Calculations on Ra2MnAs2 [Ibam] with r2SCAN+rVV10 shifted to the HSE06 gap yield a refractive index at 589 nm (along a) of 3.66, a refractive index at 589 nm (along b) of 3.56 and a refractive index at 589 nm (along c) of 4.17.
Calculations on BaMnCl6 [C2/c] with r2SCAN+U+rVV10 shifted to the HSE06 gap yield a refractive index at 589 nm (at 23° from c) of 2.39, a refractive index at 589 nm (at 24° from a) of 2.52 and a refractive index at 589 nm (along b) of 2.79.
Calculations on Y2Br5 [P21/m] with r2SCAN+rVV10 shifted to the HSE06 gap yield a refractive index at 589 nm (at 31° from a) of 1.96, a refractive index at 589 nm (along b) of 2.22 and a refractive index at 589 nm (at 32° from c) of 2.36.
With r2SCAN shifted to the HSE06 gap, we obtain for Ag6HgF8 [R-3] a refractive index at 589 nm (across c) of 2.09 and a refractive index at 589 nm (along c) of 2.17.
With r2SCAN+rVV10 shifted to the HSE06 gap, we obtain for RbLiOsCl6 [P312] a refractive index at 589 nm (across c) of 1.67 and a refractive index at 589 nm (along c) of 1.86.
With r2SCAN+U+rVV10 shifted to the HSE06 gap, we obtain for Pb3MnBr6Cl2 [C2/m] a refractive index at 589 nm (at 24° from c) of 2.15, a refractive index at 589 nm (along b) of 2.22 and a refractive index at 589 nm (at 21° from a) of 2.26.
With r2SCAN shifted to the HSE06 gap, we obtain for RbCrTeO6 [P312] a refractive index at 589 nm (across c) of 2.16 and a refractive index at 589 nm (along c) of 1.96.
Calculations on KNaTeBr6 [P312] with r2SCAN+rVV10 shifted to the HSE06 gap yield a refractive index at 589 nm (across c) of 2.27 and a refractive index at 589 nm (along c) of 2.26.
Calculations on CsRhS2 [R-3m] with r2SCAN shifted to the HSE06 gap yield a refractive index at 589 nm (across c) of 3.62 and a refractive index at 589 nm (along c) of 2.78.
With r2SCAN+U shifted to the HSE06 gap, we obtain for Mg3Ni3PtO8 [R-3m] a refractive index at 589 nm (across c) of 2.06 and a refractive index at 589 nm (along c) of 2.04.
Calculations on RuPSe [P21/c] with r2SCAN shifted to the HSE06 gap yield a refractive index at 589 nm (along b) of 3.98, a refractive index at 589 nm (at 12° from c) of 4.31 and a refractive index at 589 nm (at 10° from a) of 5.13.
With r2SCAN+U shifted to the HSE06 gap, we obtain for YAgNiF6 [P-31c] a refractive index at 589 nm (across c) of 1.54 and a refractive index at 589 nm (along c) of 1.51.
Calculations on Ba2Ga3Te6O16F5 [P4/mbm] with r2SCAN shifted to the HSE06 gap yield a refractive index at 589 nm (across c) of 1.94 and a refractive index at 589 nm (along c) of 1.98.
Calculations on Sr2SnF8 [C2/m] with r2SCAN shifted to the HSE06 gap yield a refractive index at 589 nm (along b) of 1.44, a refractive index at 589 nm (at 8° from c) of 1.45 and a refractive index at 589 nm (nearly perpendicular to the bc plane) of 1.46.
Calculations on CrGe2F6 [C2/c] with r2SCAN+U+rVV10 shifted to the HSE06 gap yield a refractive index at 589 nm (along b) of 1.60, a refractive index at 589 nm (at 10° from c) of 1.61 and a refractive index at 589 nm (at 39° from a) of 1.63.
Calculations on Rb2VSeS2 [C2/m] with r2SCAN+rVV10 shifted to the HSE06 gap yield a refractive index at 589 nm (along b) of 2.05, a refractive index at 589 nm (along a) of 2.33 and a refractive index at 589 nm (perpendicular to the ab plane) of 2.58.